Formula; Symmetry; Case; Theory; E_surf [J m⁻²]
InCu3O2; P2; (100) surface, 13.7 Å film; MACE-MPA-0 (machine-learned potential); 0.43